{"compound": "gas-phase reaction [BH2(NMe2)]2 → 2 BH2(NMe2)", "method": "PBE0-D3(BJ)", "remark": "not checked against measurements", "Δ_dissH(298 K) [kJ/mol]": 86.4, "ΔS(298 K, 1 bar) for the reaction [J/(mol K)]": 199}
{"compound": "gas-phase reaction [InCl2(OEt)]2 → 2 InCl2(OEt)", "method": "r2SCAN-D4//PBE0-D3(BJ)", "remark": "not checked against measurements", "Δ_dissH(298 K) [kJ/mol]": 236.6}
{"compound": "the gas-phase reaction Al2(CH3CH2CH2CH2)2(CH3)4 → 2 Al(CH3CH2CH2CH2)(CH3)2", "method": "ωB97M-V//PBE0-D3(BJ)", "remark": "not checked against measurements", "enthalpy change of dissociation at 298 K [kJ/mol]": 81.8}
{"compound": "gas-phase reaction [ZnH(OtBu)]2 → 2 ZnH(OtBu)", "method": "ωB97M-V//PBE0-D3(BJ)", "remark": "not checked against measurements", "Δ_dissH(298 K) [kJ/mol]": 170.4, "G(products) − G(reactants) at 298 K and 1 bar [kJ/mol]": 115, "G(products) − G(reactants) at 500 K and 1 bar [kJ/mol]": 76, "G(products) − G(reactants) at 700 K and 1 bar [kJ/mol]": 37}
{"compound": "the gas-phase reaction [Pb(OH)2]2 → 2 Pb(OH)2", "method": "CCSD(T)//PBE0-D3(BJ)", "remark": "not checked against measurements", "Δ_dissH(298 K) [kJ/mol]": 167.6}
{"compound": "the gas-phase reaction [InCl2(SH)]2 → 2 InCl2(SH)", "method": "PBE0-D3(BJ)", "remark": "not checked against measurements", "Δ_dissH(298 K) [kJ/mol]": 144.1, "ΔS(298 K, 1 bar) for the reaction [J/(mol K)]": 203}
{"compound": "gas-phase reaction [Ga(OH)3]2 → 2 Ga(OH)3", "method": "PBE0-D3(BJ)", "remark": "not checked against measurements", "Δ_dissH(298 K) [kJ/mol]": 173.2, "ΔS(298 K, 1 bar) for the reaction [J/(mol K)]": 158}
{"compound": "the gas-phase reaction [CaCl2]2 → 2 CaCl2", "method": "ωB97M(2)//PBE0-D3(BJ)", "remark": "not checked against measurements", "Δ_dissH(298 K) [kJ/mol]": 219.7}
{"compound": "gas-phase reaction [Ag(NEt2)]2 → 2 Ag(NEt2)", "method": "ωB97M(2)//PBE0-D3(BJ)", "remark": "not checked against measurements", "Δ_dissH(298 K) [kJ/mol]": 215.8}
{"compound": "gas-phase reaction Al2I6 → 2 AlI3", "method": "PBE0-D3(BJ)", "remark": "not checked against measurements", "enthalpy change of dissociation at 298 K [kJ/mol]": 116.2, "reaction entropy change, ΔSr, at 298 K and 1 bar [J/(mol K)]": 180}
{"compound": "gas-phase reaction [Cd(NMe2)2]2 → 2 Cd(NMe2)2", "method": "ωB97M(2)//PBE0-D3(BJ)", "remark": "not checked against measurements", "Δ_dissH(298 K) [kJ/mol]": 137.8}
{"compound": "gas-phase reaction Cu2(Me-amd)2 → 2 Cu(Me-amd)", "system": "Me-amd: N,N'-dimethylacetamidinate", "method": "ωB97M-V//PBE0-D3(BJ)", "remark": "not checked against measurements; unsure, as CCSD(T) disagrees", "enthalpy change of dissociation at 298 K [kJ/mol]": 397.0}